A neutral Al vacancy (V_Al) (site 1 of 3) in Y2Au3Al4Sn (space group P-4m2) (periodic cell with 40 atoms) was studied in DFT-r2SCAN, where its DOS near EF (about ±0.4 eV) equals 0.353 states/eV per atom.